Simulation summary

At the ωB97X level, tetragonal Ba<sub>2</sub>Mg<sub>2</sub>Sb<sub>2</sub>O (I4/mmm) shows a computed smallest direct gap of 4.573 eV.
At the PET-OMAD-S (machine-learned potential) level, HfZr2Pt4As4 (I-42m) shows an elastic constant C44 of 45.50 GPa, a Poisson's ratio (Hill average) of 0.367, a longitudinal speed of sound in a polycrystal of 3.826 km/s, a transverse speed of sound in a polycrystal of 1.752 km/s and an elastic Debye temperature of 215.0 K.
At the DFT-HSE06 level, tetragonal SrHfO3 (I4/mcm) (+1.5% uniaxial strain along [110]) shows a mean electron effective mass of 0.58 electron masses.
At the DFT-r2SCAN level, trigonal Mg<sub>3</sub>Hg<sub>3</sub>Se<sub>4</sub>Te<sub>2</sub> (P3m1) shows a shear modulus (Hill average) of 14.07 GPa, a Young's modulus (Hill average) of 38.21 GPa, an elastic constant C11 of 68.82 GPa, an elastic constant C12 of 36.10 GPa, an elastic constant C13 of 30.37 GPa and an elastic constant C33 of 72.23 GPa.
At the WC level, tetragonal scandium platinum phosphide (ScPt<sub>5</sub>P) (P4/mmm) shows a density of states within about 0.2 eV of the Fermi level of 0.213 states/eV per atom.
According to DFT-HSE06, orthorhombic CaFeOTe (Cmcm) has a computed band gap of 2.50 eV.
At the AM05 level, monoclinic Ga<sub>6</sub>PAs<sub>5</sub> (C2) (uniaxially strained by +2% along [100]) shows a computed band gap of 0.49 eV.
According to r2SCAN+rVV10, tetragonal Au-Ag-Ga compound Au<sub>2</sub>Ag<sub>2</sub>Ga (P4/mbm) (-3% uniaxial deformation along [110], cell otherwise fixed) has a density of states within about 0.2 eV of the Fermi level of 0.303 states/eV per atom.
According to PET-OMat-S (machine-learned potential), tetragonal hafnium gallium carbide (Hf<sub>6</sub>Ga<sub>2</sub>C) (P4/mmm) (in the unit cell of Ti<sub>6</sub>Ga<sub>2</sub>C) has an elastic constant C44 of 120.2 GPa, a Poisson's ratio (Hill average) of 0.316, a longitudinal speed of sound in a polycrystal of 5.263 km/s, a transverse speed of sound in a polycrystal of 2.730 km/s and an elastic Debye temperature of 366.8 K.
According to DFT-r2SCAN, cubic Ca-Pd compound CaPd<sub>5</sub> (F-43m) (in the unit cell of SrPd<sub>5</sub>) has a computed band gap of 0.00 eV.
According to DFT-r2SCAN, tetragonal Al-Pb compound Al<sub>8</sub>Pb (I4/mmm) (in the unit cell of Al<sub>8</sub>Ge) has a mean distance to the nearest neighbour of 2.704 Å and a mean distance from the Pb site to its 12 nearest neighbours of 2.927 Å.
According to SevenNet-0 (machine-learned potential), CuSi (F-43m) has a volume of 18.9 Å³ per atom.
At the r2SCAN+rVV10 level, orthorhombic ordered Cd<sub>0.5</sub>Mg<sub>0.5</sub>Se (Pmmn) shows a density of 4.583 g/cm³, a mean distance to the nearest neighbour of 2.612 Å, a lattice constant a of 4.081 Å, a lattice constant b of 4.157 Å, a lattice constant c of 12.59 Å and a mean distance from the Cd site to its 5 nearest neighbours of 2.885 Å.
According to DFT (LDA), trigonal Fe-Sn compound Fe<sub>5</sub>Sn (P-3m1) has a net magnetic moment of 1.75 μB per atom.
According to HSE06+D3(BJ), C2CdN2Se2 (P21/c) (remark: doubtful: it includes the strain energy of another functional's geometry) has a formation energy of 0.28 eV per atom.
According to BEEF-vdW, rhombohedral barium strontium zirconium oxide (BaSrZr<sub>2</sub>O<sub>6</sub>) (R3m) has a volume of 15.0 Å³ per atom.